Computed values

* BaLaAgS3 in Cmcm, Bi incorporated on the S sublattice (BiS) (5-fold site), 1 in 18: TM cell spin magnetic moment 1 μB, largest on-site spin moment 0.308 μB
* ε-TiO, Gd incorporated on the Ti sublattice (GdTi) (6-fold site), 1 in 18: HSE12 cell spin magnetic moment 6.715 μB, largest on-site spin moment 6.940 μB
* Bi2Si3O9 in P63/m, Ir incorporated on the Si sublattice (IrSi), 1 in 6: TASK cell spin magnetic moment 0.996 μB, largest on-site spin moment 0.626 μB
* RbInMo2O8 in P-3m1, neutral native Rb interstitial (Rb_i), 36-atom cell: LDA cell spin magnetic moment 0.944 μB, largest on-site spin moment 0.100 μB
* Y6NiSb2 in P-62m, neutral native Y interstitial (Y_i), 27-atom cell: r2SCAN (remark: doubtful) cell spin magnetic moment 7.78 μB
* CaMn2NAs in Cmcm, neutral interstitial B atom (B_i), 30-atom cell: r2SCAN cell spin magnetic moment 1 μB, largest on-site spin moment 3.325 μB
* RuGa2 in Fddd, Co incorporated on the Ru sublattice (CoRu), 1 in 16: revPBE0 cell spin magnetic moment 1 μB, largest on-site spin moment 1.470 μB
* MnZn2WO6 in R3, neutral Mn-on-Zn antisite (MnZn) (6-fold site), 40-atom cell: r2SCAN (remark: not the ground state) cell spin magnetic moment 25 μB, largest on-site spin moment 4.250 μB
* KAg2VO4 in I-42m, neutral missing vanadium atom (Va_V), 32-atom cell: LDA (remark: doubtful) cell spin magnetic moment 0.281 μB, largest on-site spin moment 0.016 μB
* CaBi2S4, neutral missing Bi atom (VBi) in a sheet, 28-atom cell: r2SCAN+D3(BJ)-ATM cell spin magnetic moment 1 μB, largest on-site spin moment 0.304 μB
* Ba2CaCr2O6 in I4/mmm, neutral missing Cr atom (VCr), 44-atom cell: r2SCAN cell spin magnetic moment 18 μB, largest on-site spin moment 2.423 μB
* MgMn2P2O8F2 in P-1, neutral missing O atom (VO) (site 4 of 4), 30-atom cell: LDA cell spin magnetic moment 0.000 μB, largest on-site spin moment 4.069 μB
* Rb2CoNi2S4 in Fmmm, neutral Ni-on-Co antisite (NiCo), 36-atom cell: r2SCAN+rVV10 cell spin magnetic moment 3 μB, largest on-site spin moment 1.063 μB
* Cs2RbInI4 in P2/m, S substituting for I (next to 3 Cs, 1 In and 2 Rb), 1 in 16: r2SCAN+rVV10 cell spin magnetic moment 1 μB, largest on-site spin moment 0.199 μB
* SrMg2CrN4 in Pmn21, S incorporated on the N sublattice (SN) (site 1 of 3), 1 in 16: r2SCAN+rVV10 cell spin magnetic moment 1 μB, largest on-site spin moment 0.780 μB
* L12 Pd3Sn, Cr incorporated on the Sn sublattice (CrSn), 1 in 8: optB88-vdW (remark: doubtful: the moment doesn't fit the electron count, so bands are partly filled on this k-mesh) cell spin magnetic moment 3.474 μB, largest on-site spin moment 3.143 μB
* NpAs2 in P4/nmm, neutral missing Np atom (VNp), 24-atom cell: MVS (remark: doubtful) cell spin magnetic moment 19.21 μB
* Te4O9 in R-3, Zr incorporated on the Te sublattice (ZrTe) (6-fold site), 1 in 8: rVV10 (remark: doubtful: the moment doesn't fit the electron count, so bands are partly filled on this k-mesh) cell spin magnetic moment 1.714 μB, largest on-site spin moment 0.117 μB
* ordered Mg0.5Cd0.5S0.75Te0.25 in R3m, As incorporated on the Te sublattice (AsTe), 1 in 4: SOGGA (remark: doubtful: the moment doesn't fit the electron count, so bands are partly filled on this k-mesh) cell spin magnetic moment 0.558 μB, largest on-site spin moment 0.147 μB
* LiRuBi2O6 in P21/c, neutral Li vacancy, 40-atom cell: r2SCAN+D3(BJ)-ATM (remark: not the ground state) cell spin magnetic moment 11 μB, largest on-site spin moment 1.620 μB
* tavorite-type HFeSO5, neutral missing S atom (VS), 32-atom cell: r2SCAN+rVV10 (remark: not the ground state) cell spin magnetic moment 20 μB, largest on-site spin moment 3.992 μB
* ZrO2 in Pca21, In substituting for Zr, 1 in 8: PBEsol cell spin magnetic moment 0.999 μB, largest on-site spin moment 0.118 μB
* wolframite-type MgWO4 in P2/c, Er incorporated on the W sublattice (ErW), 1 in 4: r2SCAN cell spin magnetic moment 6 μB, largest on-site spin moment 3.150 μB
* Ti4AlN3 in P63/mmc, S substituting for N (site 2 of 2), 4.17% S: r2SCAN (remark: doubtful) cell spin magnetic moment 0.950 μB
* GaAl2PSb2 in P3m1, S substituting for P (next to 3 Al and 1 Ga), 1 in 6: PBEsol (remark: doubtful) cell spin magnetic moment 0.375 μB, largest on-site spin moment 0.032 μB
* ordered In0.4Ga0.6P in C2, neutral native P interstitial (P_i), 30-atom cell: mTASK cell spin magnetic moment 1 μB, largest on-site spin moment 0.238 μB
* 24R-SiC in R3m, W incorporated on the Si sublattice (WSi) (site 4 of 8), 12.5% W: TASK (remark: doubtful: the moment doesn't fit the electron count, so bands are partly filled on this k-mesh) cell spin magnetic moment 1.596 μB, largest on-site spin moment 0.989 μB
* Ca4RhAg3 in R-3m, Fe incorporated on the Rh sublattice (FeRh), 1 in 4: PBEsol (remark: doubtful) cell spin magnetic moment 2.324 μB
* Ca2Mn2O2SSe in P1, Cu incorporated on the Mn sublattice (CuMn) (9-fold site), 1 in 8: r2SCAN cell spin magnetic moment 4 μB, largest on-site spin moment 3.938 μB
* PbGe2Br6 in R-3m, neutral interstitial Li atom (Li_i), 36-atom cell: r2SCAN+rVV10 (remark: doubtful) cell spin magnetic moment 0.098 μB, largest on-site spin moment 0.012 μB
* La2FeCoO6 in R-3, Pb substituting for Co, 1 in 4: r2SCAN cell spin magnetic moment 19 μB, largest on-site spin moment 3.817 μB
* MgInCl3 in Pm-3m, neutral Cl-on-In antisite (ClIn), 40-atom cell: r2SCAN (remark: doubtful: the cell's symmetry or starting geometry may have kept it from a lower structure) cell spin magnetic moment 1.97 μB, largest on-site spin moment 0.731 μB